DFT results

Q: What does LDA on r2SCAN geometries give for slip by 1/3[-12-10] on (10-11) in Be in P63/mmc, #194 (remark: not checked against measurements)?
A: The unstable stacking-fault energy, relaxed only along the normal is 1818 mJ/m².

Task: estimate the HSE06 result for Li at an interstitial site in zinc-blende GeSi (remark: a lower state may be missing; this method missed its lab check).
Answer: highest stable charge q 1 e and q_min (lowest stable charge state) 0.00 e

Task: estimate the HSE06 result for S substituting for O in bixbyite In2O3 (spin magnetic moments of 0 and 1 μB in charge states +6 and +5, respectively) (remark: it has rearranged away from the named sites; the same atoms are lower as another defect; one charge is never the lowest (negative U); an unsure charge correction).
Answer: trap level Et − Ev (6+/5+) 1.50 eV and trap depth Ec − Et (6+/5+) 1.11 eV

Q: What does PBEsol on r2SCAN geometries give for In on Cu's site at the extrinsic stacking fault on (111) in Cu in Fm-3m (remark: not checked against measurements)?
A: The E_seg at the site nearest the fault plane, negative for binding is -0.061 eV.

Q: What does transition-state theory on r2SCAN+rVV10 give for the reaction Si-Si + H2O → Si-OH + H-Si of one molecule with one Si-Si bond in silicon-rich amorphous SiN:H network in which H makes up 13% of the atoms (Si52N56H16 cell) (for cleavage of one 2.6 Å bond chosen for its low TS energy, with attack on Si bound to 2 N and 2 Si, the leaving-group Si joined to 1 N and 3 Si at 109°, 112° and 126° to the cleaved bond) (remark: not checked against measurements; the glass is a bond-switching model; no tunnelling or back reaction)?
A: The log10 prefactor (s⁻¹, incl. ZPE term, 900 °C) is 12.0.

Task: estimate the scalar-relativistic ωB97M-V result for a pair of neutral K and Cr atoms in vacuum (lowest state found, impact parameter b = 0, vs. Ecm) (remark: not checked against measurements).
Answer: turning-point distance for a collision energy of 1000 eV 0.4837 angstrom and turning-point distance for a collision energy of 3000 eV 0.3231 angstrom

Q: What does r2SCAN ΔSCF give for a H–Ge defect pair (H_i–Ge_Si) in 4H-SiC (4H polytype, charge +1, on the Si site with 4 C at 1.89 to 1.90 Å, atom: Si with 4 C at 1.84 to 2.03 Å, 1.8 Å from the defect) (remark: such values missed their lab check; the frozen core may make Si's shifts 10 to 20% too large)?
A: The Si 2p XPS chemical shift vs. the equivalent site in the defect-free crystal is 0.95 eV, the Si 2p core-level binding energy shift relative to the average over Si sites in the perfect crystal is 0.93 eV, the Si 2p BE shift due to initial-state effects, relative to the same lattice site in the pristine bulk is 0.99 eV and the final-state term of the Si 2p CLS (referenced to the equivalent site in the defect-free bulk) is -0.04 eV.

Task: estimate the optB88-vdW//rev-vdW-DF2 result for the dissociation of adsorbed C2H4 into adsorbed CH2CH and H on Al(CH3)-precovered Al/Ni-terminated NiAl(110) (6.4 Al(CH3)/nm²) (periodic surface cell of 0.94 square nanometres) (remark: the same calculation in rev-vdW-DF2 missed its lab check on clean surfaces' barriers; the layer rearranges into a higher form than its reference, and a lower one may exist; only an estimate, as no saddle converged; it binds differently on the clean surface).
Answer: transition-state destabilisation relative to the clean surface, both energies referenced to the gas (positive = less stable) 0.80 eV

Task: estimate the r2SCAN result for Ru on Sc's site in ScAl7N8 in Cm (an ordered alloy).
Answer: ruthenium Bader net charge at a total defect charge of +3 1.63 e, ruthenium Bader net charge at a total defect charge of +2 1.46 e, ruthenium Bader net charge at a total defect charge of +1 1.25 e, ruthenium Bader net charge at a total defect charge of 0 1.01 e and ruthenium Bader net charge at a total defect charge of -2 0.31 e

Task: estimate the r2SCAN result for a Ga atom (bonded to 4 O; 3.66 Å from the defect) at an O vacancy holding two H (charge 0; as two H on metals; the missing O was bonded to 3 Ga; nearest metals Ga at 1.7 Å, Ga at 1.9 Å, Ga at 2.1 Å, Ga at 2.9 Å and Ga at 3.2 Å) in amorphous Ga2O3 (a-Ga2O3) (remark: not checked against measurements; a learned potential made the glass; with the core hole its sign may differ).
Answer: Ga 1s binding energy shift in the initial-state approximation, relative to the Ga mean in the pristine film 0.20 eV and Ga 1s binding energy shift in the initial-state approximation, relative to the same atom without the defect 0.08 eV

Task: estimate the rev-vdW-DF2 result for CH3C on Al-terminated RuAl(100) (remark: this method missed its lab check).
Answer: E_form using CH4 gas and H2 gas as references 2.73 eV

Q: What does r2SCAN-D4//ωB97X-D3(BJ) give for the gas-phase dissociative electron attachment e⁻ + Si(NMe2)(OEt) → Si(NMe2) + OEt⁻ (remark: not checked against measurements)?
A: The reaction threshold energy from thermochemistry at 0 K is 2.79 eV.

Task: estimate the transition-state theory on PBEsol with r2SCAN+rVV10's prefactor result for a single W adatom at a close-packed step of W(110) (remark: the same calculation in r2SCAN+rVV10 missed its lab check on barriers).
Answer: Γ_hop per path for step descent at 25 °C 2.6e-26 s⁻¹, Γ_hop per path for step descent at 100 °C 1.2e-18 s⁻¹, Γ_hop per path for step descent at 250 °C 6.3e-10 s⁻¹ and Γ_hop per path for step descent at 400 °C 4.4e-05 s⁻¹

Task: estimate the r2SCAN result for an O atom (bonded to 2 In, 1 Ga and 1 Zn; 3.43 Å from the defect) at interstitial H (charge +1; as a hydroxyl; nearest metals Ga at 2.4 Å, In at 2.5 Å, Zn at 2.8 Å, Ga at 2.9 Å and In at 3.4 Å) in a-InGaZnO (In:Ga:Zn = 2:2:1) (remark: not checked against measurements; a learned potential made the glass; without the cell's charged background, about 0.2 eV higher per unit of positive charge; with the core hole its sign may differ).
Answer: O 1s binding energy shift in the initial-state approximation, relative to the O mean in the pristine film 0.30 eV and O 1s binding energy shift in the initial-state approximation, relative to the same atom without the defect 0.13 eV

Task: estimate the PBEsol on rescaled r2SCAN geometries result for a free-standing 1.78 nm thick (111) film of Ir in Fm-3m, #225 (thickness: 8 atomic layers, adsorbate: O (ordered, top side only), coverage: 7.8 atoms/nm²) (remark: this method missed its lab check on elements' work functions).
Answer: electron work function W, mean of the top and bottom sides 5.80 eV

Task: estimate the r2SCAN+rVV10//rev-vdW-DF2 result for the reaction Ti(CH3)2Cp2* → Ti(CH3)Cp2* + CH3* on Al-terminated Al3Ti(110) (remark: this method puts whole depositions too far uphill).
Answer: surface reaction energy ΔE, each adsorbate in its own cell -0.26 eV

Task: estimate the PBEsol result for the band of the O-H stretch of hydrogen-bonded OH bonded to Si (9 modes per cell) on β-Si3N4(0001) functionalized with OH at 6.0/nm² and NH at 6.0/nm² (slab model with a cell area of 1.5 nm²) (remark: not checked against measurements).
Answer: integrated IR absorption intensity per cell, polarised along the surface normal 230 km/mol

Task: estimate the r2SCAN result for Ga substituting for Zr in baddeleyite (ZrO2) (net charge -1 e).
Answer: dNN(Ga–O) 1.93 angstrom, k_stretch(Ga–O) for the nearest O 6.0 eV/Å², Ga–O distance to the 2nd nearest O atom 1.99 angstrom, radial Ga–O force constant kr (2nd closest neighbouring O atom) 2.8 eV/Å², Ga–O distance (3rd nearest O atom) 2.05 angstrom and Ga–O bond-stretching force constant k (3rd closest O atom) 1.6 eV/Å²

Task: estimate the r2SCAN+rVV10 result for thiophene adsorbed on amorphous SiO2 with 4.1 OH per nm² (1.45 nm² cell) (remark: one patch of a glass that a learned potential made; the reference surface relaxed to a lower form; the slab has a lower form).
Answer: change in the surface-normal dipole moment per cell on adsorption, positive if its positive end is on the vacuum side -0.04 e Å, ZPVE contribution to the adsorption energy 0.02 eV and ΔS_ads^harm at 250 °C, 1 bar -146 J/(mol K)

Q: What does CCSD(T)//ωB97X-D3(BJ) give for the gas-phase dissociative ionization e⁻ + C2HF3 → CHF=CF⁺ + F + 2 e⁻ (parent molecule: trifluoroethylene) (remark: a ground state's spin is unsure)?
A: The reaction threshold energy from thermochemistry at 0 K is 15.28 eV.

Task: estimate the ωB97M-V//r2SCAN+rVV10 result for the ligand transfer F* + AlCl(CH3)2 → Cl* + AlF(CH3)2, which hands Cl to a top Ga atom (originally bonded to 5 F) on fivefold site on the (01-12) surface of GaF3 (in-plane supercell area: 2.01 nm2) (remark: not checked against measurements; the ligand ends on another atom).
Answer: reaction energy from the separated reactants to the separated products -0.48 eV

Q: What does transition-state theory on r2SCAN+rVV10 give for MoCl5 adsorbed on a full inhibitor layer of imidazole (bound by imidazole → C3H3N2* + ½ H2; 5.9 per nm²), less one molecule per cell, on bare Mo(110) (1.54 nm² cell) (remark: not checked against measurements; each molecule is taken to wait as the bound ion; the adsorbed precursor is ionized, so this holds only at about one per cell; with estimated vibrations)?
A: The Arrhenius parameter Ea of molecular desorption at 400 °C is 4.21 eV, the log10 of the frequency factor for molecular desorption in s⁻¹ at 400 °C is 16.8, the log10 of the first-order rate constant for molecular desorption in s⁻¹ at 250 °C is -23.7, the log10 of the first-order rate constant for molecular desorption in s⁻¹ at 400 °C is -14.7 and the log10 of the first-order rate constant for molecular desorption in s⁻¹ at 550 °C is -8.9.

Q: What does r2SCAN + spin-orbit coupling + Boltzmann transport with a constant mean free path give for Chevrel phase CdMo6Se8 (cell and coordinates from the r²SCAN meta-GGA) (remark: the same calculation in r2SCAN missed its lab check)?
A: The 295 K ordinary Hall coeff. (low field, B along a, − for electrons, + for holes) is 10.8 ×10⁻¹⁰ m³/C, the low-field ordinary Hall coefficient RH at 295 K for B ∥ c is 8.25 ×10⁻¹⁰ m³/C and the directional mean of the ordinary Hall coefficient for ωcτ ≪ 1 at 295 K (RH < 0 for electrons) is 9.93 ×10⁻¹⁰ m³/C.

Q: What does PBEsol on HSE06 geometries give for the model's 60 O atoms bonded to three Al in the amorphous Al2O3 in a stack of Al2O3 on (001) germanium (remark: atoms' shifts narrowly missed their lab check; one small model of the interface)?
A: The mean O 1s chemical shift (initial state) from the average binding energy in the bulk-like region of the amorphous Al2O3 is -0.03 eV, the minimum O 1s binding energy shift without final-state screening, measured from the average line inside the amorphous Al2O3 is -1.04 eV and the maximum initial-state O 1s binding energy minus the corresponding average inside the amorphous Al2O3 is 0.86 eV.